Crystal  Space group  Case  Method  Remark  Result
Au3CuIn2  P4mm  lead dopant on an indium site (next to 6 Au and 4 Cu), sublattice concentration 1/8  LDA  doubtful: it includes the strain energy of another functional's geometry  energy of substitution 0.78 eV
Ag2MnCr2S6 (010)  C2/m  10.2 Å slab  LDA  doubtful: it includes the strain energy of another functional's geometry  surface energy per unit area 0.85 J m⁻²
TiCoAl  I4mm  neutral Al vacancy, 27-atom cell, from the pure elements  PET-OMat-S (machine-learned potential)  -  E_f 2.73 eV
Rh15Ir2Pt19  Cm  close pair  r²SCAN  -  cell parameter a 11.64 Å; unit-cell edge length b 11.60 Å; unit cell dimension c 8.688 Å; minimum Ir–Ir separation 2.650 Å